DFT-r2SCAN run on zinc-blende AlAs [F-43m], C on As's site next to interstitial H, charge -2, C2v symmetry, local vibrational mode: the 9th highest of 14, mostly of atoms other than the defect's H and C, in a phonon gap finished: fraction of the mode's kinetic energy on an Al atom 1.98 Å from the defect's C (larger fraction of 2 such atoms) = 0.23, mode kinetic energy fraction on Al at 1.98 Å from the defect C atom (lower value of 2 such neighbors) = 0.22, fraction of the mode's kinetic energy on an Al atom 1.79 Å from the defect's H (larger fraction of 2 such atoms) = 0.06, normalised kinetic energy distribution (KED) weight of the Al atom contributing more to the mode out of 2 nearby = 0.06, mode kinetic energy fraction on Al at 1.79 Å from the defect H atom (lower value of 2 such neighbors) = 0.05, normalised kinetic energy distribution (KED) weight of the Al atom contributing less to the mode out of 2 nearby = 0.04
HISS run on chlorine substituting for oxygen in amorphous indium gallium zinc oxide (In:Ga:Zn = 1:1:4), O site originally coordinated by two Ga at 1.85 and 1.85 Å and one Zn at 1.92 Å (remark: a learned potential made the glass; not checked against measurements; one site in one model) finished: Fermi level, counted upwards from the conduction band minimum, at which the ion takes two electrons and parts into a neutral O vacancy and a distant ion (charge +1) = -0.02 eV
r²SCAN on HSE06 geometries run on h-BN [P63/mmc], B on N's site next to B on N's site, at the measured lattice, charge -1, spin 1/2, about Cs symmetry, nucleus: B with 2 N at 1.47 to 1.51 Å and 1 B at 1.69 Å, 1.69 Å from the atom with the most spin, mean of 2 alike (remark: in a test radical the isotropic part was over 25% off the all-electron value) finished: isotropic ¹¹B hyperfine coupling constant = 31.9 MHz, ¹¹B anisotropic hyperfine constant b (A∥ = a + 2b) = 8.80 MHz
r²SCAN+rVV10 run on β-Si3N4(0001) with 6.0 NH2/nm² and 6.0 NH/nm², gain peak (mostly the scissor of NH2 bonded to Si) in the infrared difference spectrum (after less before, reacting groups only, field normal to the surface, 20 cm-1 line width) of the step N-H* + SiMe3Cl → N-SiMe2Cl* + CH4, computational cell 1.5 nm² in area (remark: not checked against measurements; the product may have lower forms) finished: height-matched single-line IR intensity gained per simulation cell = 7.4 km/mol
r²SCAN+rVV10 on rescaled rev-vdW-DF2 geometries run on single Ru-for-Al substitution in the terminating Al plane of NiAl(100) (remark: the same calculation in rev-vdW-DF2 missed its lab check on pure metals) finished: energy of the impurity at this site relative to the same kind of site 5.7 Å deep (negative means more stable here) = -1.27 eV
HSE06 on r²SCAN geometries run on amorphous In-Ga-Zn oxide (In:Ga:Zn = 2:1:3), O atom (bonded to 1 In and 3 Zn; 2.84 Å from the defect) at an O vacancy holding one H (charge -1; as H on metal; the missing O was bonded to 2 In and 2 Zn; nearest metals Zn at 1.5 Å, In at 1.7 Å, Zn at 2.1 Å, In at 2.5 Å and In at 3.5 Å) (remark: such values missed their lab check; a learned potential made the glass; it may ionize in a larger cell; metals trap two of the electrons, and in HSE06 such forms are almost never as stable as charge +1) finished: C_Q (e²qQ/h) of ¹⁷O = 2.26 MHz
rev-vdW-DF2 run on α-cristobalite SiO2(101) with 4.9 single silanols per nm², band of the rock of CH3 bonded to Si (the highest in wavenumber of 3 such; 3 modes per cell) at the reacting site before the step O-SiMe3* + [AlMe2(OiPr)]2 → O-Al2Me3(OiPr)2* + SiMe4 (earlier: SiMe3(NMe2) binds at O-H and loses NMe2 as HNMe2), 1.6 nm² cell (remark: not checked against measurements) finished: infrared intensity per cell for polarization perpendicular to the surface = 20 km/mol
DFT-HSE06 run on O interstitial near SiO2 on both polar faces of GaN, 3.0 Å into the GaN from interface 1, the Ga face, (0001), of GaN against SiO2, bonded to 4 Ga at charge +2, bonded to 3 Ga + 1 N at charge 0 (remark: one site in one model; the defect moves or rebonds away from this site; this method missed its lab check) finished: isotropic 14N hyperfine splitting constant of the atom bearing the most spin density, in the +1 charge state = 35.4 MHz
all-electron r²SCAN ΔSCF on r²SCAN+rVV10 geometries run on gaseous titanium tetrafluoride (TiF4), F atom (bonded to Ti; one of 4 alike), isolated-molecule calculation finished: F 1s core-level shift (CLS) from the line of F bound to H in gas-phase HF = -1.46 eV
TASK run on O vacancy with 2 N in place of 2 O beside it near the interface of Al2O3 on As-terminated In0.5Ga0.5As(001), 1.0 Å deep in a-Al2O3 from interface 1 (top As-terminated (001) surface of In0.5Ga0.5As) (remark: one site in one model; one charge is only metastable; includes a wider rearrangement of the stack; its depth differs with its charge; the same calculation in HSE06 missed its lab check) finished: ε(0/-1) − E_VBM, In0.5Ga0.5As = 2.32 eV
HSE06-D3(BJ) on r²SCAN+rVV10 geometries run on bilayer of GaSe-type GaInSe2 (Se-In-Ga-Se from the bottom) on GaSe-type GaInSe2 (Se-Ga-In-Se from the bottom) midway between AbbA BccB and AbbA CaaC stacking, bottom-up stacking notation, uppercase anions (remark: not checked against measurements; sensitive to the layer spacing, which this method didn't relax) finished: ΔE_stack w.r.t. AbbA BccB = 22.54 meV per unit cell
r²SCAN on r²SCAN+rVV10 geometries run on vacuum-separated ZrO2 (-111) slab containing 6 cation layers and constructed from the monoclinic structure (space group P21/c), 2×1 cell, bare, 2 La_Zr + 1 V_O per 89 Å² cell, dopants in the second cation layer (remark: not checked against measurements) finished: La dissolution energy from hexagonal-phase La2O3, with monoclinic ZrO2 as by-product = 0.864 eV per La, Δ(E_vac,near − E_vac,far) on doping (faces near to and far from the dopants) = -0.18 eV